{"compound": "Ge3Si4C3", "space_group": "R3m", "system": "+3% uniaxial strain along [11-20]", "method": "DFT-r2SCAN", "average DOS within approximately ±0.2 eV of the Fermi level [states/eV per atom]": 0.112, "ΔE vs. the undeformed cell [meV atom⁻¹]": 6.145, "longitudinal stress in uniaxial tension (+) or compression (−) [GPa]": 4.672}